Simulation summary

| crystal | method | Ru-Cl bond length in the transition state (breaking bond) [Å] | forming Cl-B bond distance at the TS [Å] | ν_imag of the transition state (magnitude, slab frozen) [cm^-1] | q_ads(TS), net Bader charge [e] | zero-point energy correction to the forward activation energy [eV] |
|---|---|---|---|---|---|---|
| RuCl2(CO)3* + B* → RuCl(CO)3* + BCl* on Ru(0001) | rev-vdW-DF2 | 2.56 | 2.28 | 88 | -1.13 | -0.01 |